Computed values

orthorhombic LiCuS₂ (100) (Pnnm, orthorhombic), 5.8 Å film; GGA-PBE; conduction band minimum below the vacuum level 5.5 eV